formula & symmetry & case & theory & remark & result \\
\hline
hcp Pt & P63/mmc & (11-20) surface, 6.9 Å film & PW91 & - & density of states within about 0.2 eV of the Fermi energy 1.693 states/eV per atom \\
Hg1 Pt3 & Pm-3m, no. 221 & Au atom occupying a Hg lattice site, 1/8 substitution & LAK & doubtful: it includes the strain energy of another functional's geometry & energy of substitution -0.4 eV \\
Mo1 S3 Se1 W1 & Pm, no. 6 & nanosheet, layer count 3 & HSEsol & - & calculated Eg 1.1 eV \\
Bi1 Sb3 Te6 & Pm, no. 6 & nanosheet, 1-layer & PBE+D3(BJ) & - & valence band maximum below the vacuum level 5.0 eV \\
C2 Mo1 W1 & P-3m1, no. 164 & In atom occupying a Mo lattice site, 25% In doping & revPBE & - & density of states within about 0.4 eV of the Fermi energy 0.306 states/eV per atom \\
Li3Ag & Fm-3m & (110) surface, 4.5 Å film & PBE+D4 & doubtful & density of states within about 0.2 eV of the Fermi energy 0.404 states/eV per atom \\
Al1 Co1 Cu1 & I4mm, no. 107 & - & GGA-PBEsol & - & atomic volume 12 Å3/atom \\
Al1 Co1 & - & (100)-cut slab, ca. 8 Å thick, in the ordered crystal's own setting, outermost Al sites occupied by Si & LDA & - & WF 4.8 eV \\
β-TaNO(010) & P21/c, no. 14 & slab thickness = 7.6 Å & r2SCAN+D3(BJ)-ATM & - & surface energy per unit area 3.6 J m⁻² \\
Ge4 Hf1 O16 Si2 Sn1 & C2/m, no. 12 & - & GGA-PBEsol & - & hole effective mass mh* harmonically averaged over directions 1.498 m0; E_mix (ref. SnGe2SiO8 and HfGe2SiO8, both P2/m) 5.335 meV atom⁻¹ \\
Ge3 N8 Si3 & C2, no. 5 & - & GGA-PBEsol & - & calculated Eg 2.9 eV \\
PdNiSi2 & P21 & - & GGA-PBE & - & lattice parameter a 4.531 Å; b 4.921 Å; c 4.698 Å; mass density 7.021 g/cm^3; avg. NN distance rNN 2.425 Å; conventional-cell β 92.37 ° \\